First-principles data

We ran PET-OMat-S (machine-learned potential) on intermetallic Ir₄CuNi₃ (space group Fmm2) and found that its E_form is 0.04 eV atom⁻¹. When ScAgSe₂ (scandium silver selenide) (space group R3̄m) is calculated with RPA@r2SCAN, the E_form is -1.23 eV atom⁻¹. We ran HSE on ordered Sn₀.₅Ge₀.₅Pb₂ (space group P3̄m1) (remark: doubtful: it includes the strain energy of another functional's geometry) and found that its E_form is 0.24 eV atom⁻¹. We ran MACE-MPA-0 (machine-learned potential) on ordered InAs₀.₄P₀.₄Sb₀.₂ (space group P1) (P1 ordered phase, 44% dissimilar pairs) and found that its E_form is -0.20 eV atom⁻¹. When VTiSe₃Te (space group Cm) is calculated with r2SCAN+D3(BJ), the E_form is -0.95 eV atom⁻¹. When LaZn₂GeP (space group Cmcm) is calculated with MACE-MPA-0 (machine-learned potential), the E_form is -0.60 eV atom⁻¹. We ran HSE06+D3(BJ) on ordered GaAsSe₁.₅Te₁.₅ (space group P2/m) and found that its E_form is -0.19 eV atom⁻¹. In the lab, HgSe (sphalerite, F-43m) shows a formation enthalpy of -59.413 kJ/mol (298 K). When rock-salt mercuric selenide (starting from the I4/mmm structure) is calculated with optB88-vdW, the E_form is -0.07 eV atom⁻¹. When intermetallic Nb₂Ir₃Ru₃ (space group P3̄m1) is calculated with vdW-DF-C09 (remark: doubtful: it includes the strain energy of another functional's geometry), the E_form is -0.38 eV atom⁻¹. We ran rev-vdW-DF2 on Cu₂HgSiSeTe₃ (space group Cm) (remark: doubtful: it includes the strain energy of another functional's geometry) and found that its E_form is -0.10 eV atom⁻¹. We ran r²SCAN on BaAl₂ZrO₆ (barium aluminum zirconium oxide) (space group P4/mmm) and found that its E_form is -3.22 eV atom⁻¹. We ran RPA@r2SCAN on intermetallic PtAuPb₂ (space group P3̄m1) and found that its E_form is -0.14 eV atom⁻¹. We ran AM05 on ordered Sc₃Sn₀.₅Ge₀.₅Te₂ (space group C2/m) (remark: doubtful: it includes the strain energy of another functional's geometry) and found that its E_form is -1.03 eV atom⁻¹. When Lu₄AsSb₂Bi (space group P2/m) is calculated with MACE-MPA-0 (machine-learned potential), the E_form is -1.03 eV atom⁻¹. We ran PET-MAD-S 1.6 (machine-learned potential) on In3Al4As6Sb (space group Imm2) and found that its E_form is -0.45 eV atom⁻¹. When Ni2SnSb (space group P-6m2) is calculated with OFR2, the E_form is -0.30 eV atom⁻¹. When intermetallic Ru₂RhNiAl₄ (space group P4mm) is calculated with TM, the E_form is -0.77 eV atom⁻¹. We ran LDA on intermetallic CrCu₇ (space group Fm3̄m) (remark: doubtful: it includes the strain energy of another functional's geometry) and found that its E_form is 0.19 eV atom⁻¹. We ran PET-OMAD-S (machine-learned potential) on intermetallic Ca₂Au₅Al₂ (space group P4/mmm) and found that its E_form is -0.56 eV atom⁻¹. We ran LAK on Sr2Pd4ZnGe3 (space group P-4m2) (remark: doubtful: it includes the strain energy of another functional's geometry) and found that its E_form is -0.60 eV atom⁻¹. We ran vdW-DF2 on TaTi3Al8 (space group Cm) (remark: doubtful: it includes the strain energy of another functional's geometry) and found that its E_form is -0.37 eV atom⁻¹. We ran AM05 on Mg₃SnSe₂Te₂ (space group P4/mmm) (remark: doubtful: it includes the strain energy of another functional's geometry) and found that its E_form is -0.80 eV atom⁻¹. We ran r2SCAN+rVV10 on AgCuZnSiSe₄ (space group I4̄) and found that its E_form is -0.43 eV atom⁻¹. When Ba₂Y₂S₅ (barium yttrium sulfide) (space group Ima2) is calculated with r²SCAN (remark: doubtful: it includes the strain energy of another functional's geometry), the E_form is -2.38 eV atom⁻¹.